Relaxed structures from a DFT study of the reaction CH3* + H* → CH4(g) (recombinative desorption) at two bonded surface atoms (C-CH3 and C-H) on otherwise H-covered diamond(110)

They can include metastable forms and reference structures, such as a clean host or a free molecule. Learned potentials proposed many of the starting structures, and made any amorphous part.

A slab (C96H46), relaxed in r2SCAN+rVV10 with the first 48 atoms held:
142
Lattice="10.0618 0 0 0 10.6722 0 0 0 22.5" pbc="T T F"
H 0 0.266 6
H 2.515 0.266 6
H 5.031 0.266 6
H 7.546 0.266 6
H 1.258 2.402 6
H 3.773 2.402 6
H 6.289 2.402 6
H 8.804 2.402 6
H 0 3.823 6
H 2.515 3.823 6
H 5.031 3.823 6
H 7.546 3.823 6
H 1.258 5.96 6
H 3.773 5.96 6
H 6.289 5.96 6
H 8.804 5.96 6
H 0 7.381 6
H 2.515 7.381 6
H 5.031 7.381 6
H 7.546 7.381 6
H 1.258 9.517 6
H 3.773 9.517 6
H 6.289 9.517 6
H 8.804 9.517 6
C 0 0.889 6.882
C 2.515 0.889 6.882
C 5.031 0.889 6.882
C 7.546 0.889 6.882
C 1.258 1.779 6.882
C 3.773 1.779 6.882
C 6.289 1.779 6.882
C 8.804 1.779 6.882
C 0 4.447 6.882
C 2.515 4.447 6.882
C 5.031 4.447 6.882
C 7.546 4.447 6.882
C 1.258 5.336 6.882
C 3.773 5.336 6.882
C 6.289 5.336 6.882
C 8.804 5.336 6.882
C 0 8.004 6.882
C 2.515 8.004 6.882
C 5.031 8.004 6.882
C 7.546 8.004 6.882
C 1.258 8.893 6.882
C 3.773 8.893 6.882
C 6.289 8.893 6.882
C 8.804 8.893 6.882
C 1.259 2.668 8.125
C 3.774 2.673 8.124
C 6.289 2.668 8.124
C 8.804 2.669 8.126
C 0 3.556 8.126
C 2.515 3.558 8.124
C 5.03 3.553 8.124
C 7.546 3.557 8.125
C 1.256 6.23 8.124
C 3.772 6.231 8.123
C 6.289 6.229 8.124
C 8.803 6.227 8.126
C -0.001 7.115 8.126
C 2.514 7.116 8.126
C 5.031 7.116 8.125
C 7.546 7.115 8.127
C 1.258 9.783 8.127
C 3.773 9.782 8.125
C 6.29 9.782 8.126
C 8.805 9.782 8.126
C 0.001 10.67 8.126
C 2.516 10.668 8.124
C 5.032 10.667 8.123
C 7.548 10.668 8.124
C 0.002 0.892 9.388
C 2.516 0.883 9.388
C 5.034 0.882 9.384
C 7.55 0.887 9.383
C 3.776 1.744 9.401
C 1.261 1.775 9.386
C 6.294 1.763 9.376
C 8.805 1.776 9.386
C -0.001 4.45 9.386
C 2.51 4.462 9.376
C 5.028 4.482 9.401
C 7.543 4.451 9.386
C 1.254 5.338 9.383
C 3.77 5.344 9.384
C 6.289 5.342 9.388
C 8.802 5.333 9.388
C 0 8.007 9.39
C 2.516 8.006 9.391
C 5.031 8.007 9.389
C 7.545 8.006 9.392
C 1.259 8.892 9.392
C 3.773 8.89 9.389
C 6.288 8.891 9.391
C 8.804 8.89 9.39
C 3.794 2.758 10.523
C 5.01 3.466 10.521
C 1.267 2.686 10.614
C 6.278 2.682 10.605
C 8.801 2.687 10.617
C 0.003 3.539 10.617
C 2.527 3.544 10.605
C 7.538 3.54 10.614
C 1.257 6.242 10.619
C 3.775 6.241 10.62
C 6.286 6.241 10.621
C 8.804 6.241 10.621
C -0.001 7.096 10.62
C 2.516 7.093 10.625
C 5.03 7.095 10.62
C 7.545 7.093 10.626
C 1.259 9.805 10.626
C 3.774 9.802 10.62
C 6.288 9.804 10.625
C 8.805 9.802 10.62
C 0.001 10.656 10.621
C 2.519 10.657 10.621
C 5.029 10.657 10.62
C 7.547 10.655 10.619
H 2.546 0.612 11.52
H 5.002 0.614 11.517
H 7.548 0.586 11.53
H 10.06 0.584 11.534
H 1.273 2.093 11.531
H 6.262 2.092 11.522
H 8.801 2.091 11.533
H 0.003 4.134 11.533
H 2.542 4.133 11.522
H 7.531 4.133 11.531
H 1.256 5.64 11.53
H 3.802 5.611 11.517
H 6.258 5.614 11.52
H 8.806 5.642 11.534
H -0.001 7.692 11.536
H 2.514 7.691 11.54
H 5.029 7.692 11.536
H 7.547 7.69 11.541
H 1.257 9.207 11.541
H 3.775 9.206 11.536
H 6.29 9.207 11.54
H 8.805 9.206 11.536
